Formula, Symmetry, Functional, Phonon energy below which half of the resistivity at 77 K lies [meV]
CaMg2Zn9, R-3m, DFT-r2SCAN, 13